Computed values

formula, symmetry, theory, calculated direct band gap [eV], observed
CsAuBr4, P21/c, DFT (PBE), 1.50, -
triclinic LiClO₄·H₂O, "P1, #1", HSE06 hybrid DFT, 8.37, -
tetragonal FrLiMgI₄, "P4/nbm, #125", HSE06 hybrid DFT, 4.82, -
monoclinic SnO, "P2₁/c, #14", HSE06 hybrid DFT, 1.94, SnO (P4/nmm): smallest direct gap = 2.27 eV